{"formula": "O_ad on free-standing puckered single-layer SnSe", "xc": "HSE06 hybrid DFT", "remark": "the same atoms are lower as another defect; one charge is never the lowest in HSE06 (negative U); an unsure charge correction; such values missed their lab check", "charge-state transition level (1-/2-) referenced to the VBM [eV]": 0.69, "charge-state transition level (1-/2-) under the CBM [eV]": 0.91, "charge-state transition energy E(-1/-2) on the absolute vacuum scale [eV]": -4.08}